crystal, symmetry, functional, remark, phonon-limited electron MFP at 300 K [nm], phonon-limited electrical resistivity at 300 K [μΩ-cm], observed
U3P2S, P-3m1, "phonons alone in PBEsol, with the spins held in order, at 300 K", relaxed again to a volume 11% smaller than its try's, 16.0, 13.29, -
MnSb2, I4/mcm, "phonons alone in PBEsol, with the spins held in order, at 300 K", relaxed again to a c axis 7% shorter than its try's, 3.3, 77.00, -
Fe7Co, Im-3m, "phonons alone in PBEsol, with the spins held in order, at 300 K", -, 11.6, 7.49, -
Fe3Rh, P4/mmm, "phonons alone in PBEsol, with the spins held in order, at 300 K", -, 16.0, 8.28, -
Fe4Co, I4/mmm, "phonons alone in PBEsol, with the spins held in order, at 300 K", -, 18.1, 7.11, "Fe0.8Co0.2 (alloy, Im-3m): resistivity = 19.34 μΩ cm (303 K)"
Fe3Co, P4/mmm, "phonons alone in PBEsol, with the spins held in order, at 300 K", -, 24.2, 5.39, -
FeCo6Al5, Cmmm, "phonons alone in PBEsol, with the spins held in order, at 300 K", -, 9.2, 32.01, -
antiperovskite Co3ZnN, -, "phonons alone in PBEsol, with the spins held in order, at 300 K", -, 2.8, 38.03, -
CoPd, Cmcm, "phonons alone in PBEsol, with the spins held in order, at 300 K", -, 51.5, 3.62, -
Fe3Pd8, C2/m, "phonons alone in PBEsol, with the spins held in order, at 300 K", -, 56.0, 4.22, -
Gd2Os3Al, P63/mmc, "phonons alone in PBEsol, with the spins held in order, at 300 K", -, 0.9, 178.26, -
Mn3Pt12Ga, P4/mmm, "phonons alone in PBEsol, with the spins held in order, at 300 K", -, 6.9, 18.52, -
Tc2Fe3Al3, Immm, "phonons alone in PBEsol, with the spins held in order, at 300 K", -, 2.4, 82.27, -
Fe3Ir8, C2/m, "phonons alone in PBEsol, with the spins held in order, at 300 K", -, 3.6, 36.02, -
FeZn7, Fm-3m, "phonons alone in PBEsol, with the spins held in order, at 300 K", -, 16.9, 8.02, -
Fe14CoSi, Cmmm, "phonons alone in PBEsol, with the spins held in order, at 300 K", -, 6.2, 19.82, -